| compound | symmetry | method | bulk modulus K [GPa] |
|---|---|---|---|
| InZr₄N₅ | I4/m, tetragonal | r2SCAN meta-GGA | 239 |
| Cu₃PaTe₄ | P4̄3m, cubic | r²SCAN+rVV10 | 32 |
| iridium trifluoride (IrF₃) | R3̄c, rhombohedral | r²SCAN+rVV10 | 77 |
| Ba₂PdO₂Cl₂ | I4/mmm, tetragonal | r²SCAN+rVV10 | 69 |
| Cs₂ZnSnS₄ | C2, monoclinic | r²SCAN+rVV10 | 17 |
| NbRuW₁₇S₃₅ | P3m1, trigonal | r²SCAN+rVV10 | 65 |
| CsBa₆HfRu₄O₁₈ | P3m1, trigonal | r²SCAN+rVV10 | 102 |
| MoCoGa | F4̄3m, cubic | r2SCAN meta-GGA | 202 |
| Mg₃HgSe₃S | R3m, rhombohedral | r²SCAN+rVV10 | 53 |
| La3Co4Si2B2I | I-4m2 | r2SCAN meta-GGA | 91 |
| CsAlSi | P4/nmm | r2SCAN meta-GGA | 17 |
| Ti₃Mo₂SiC₄ | P6₃/mmc, hexagonal | r2SCAN meta-GGA | 261 |
| Mg₂Mo₃O₈ | P6₃mc, hexagonal | r2SCAN meta-GGA | 179 |
| Mg₆Al₂O₉ | P3̄1m, trigonal | r2SCAN meta-GGA | 168 |
| Tl₃In₃Al₂S₈ | Cc, monoclinic | r²SCAN+rVV10 | 28 |
| In₄TeSe₅ | Imma, orthorhombic | r²SCAN+rVV10 | 48 |
| LaAg₃Sb₂S₆ | R3, rhombohedral | r²SCAN+rVV10 | 23 |
| La2CoGaO6 | R-3 | r²SCAN+U | 195 |
| Ru₄Pt₃ | Pnma, orthorhombic | r2SCAN meta-GGA | 304 |
| MgGaAlSnO₆ | Pna2₁, orthorhombic | r2SCAN meta-GGA | 165 |
| UZr2C3 | Fddd | r2SCAN meta-GGA | 225 |
| BeAl₂SnAs₄ | Pmn2₁, orthorhombic | r²SCAN+rVV10 | 73 |
| Ba7Cl2F12 | P-6 | r2SCAN meta-GGA | 58 |
| MgSc2Ga2O7 | Pm | r2SCAN meta-GGA | 182 |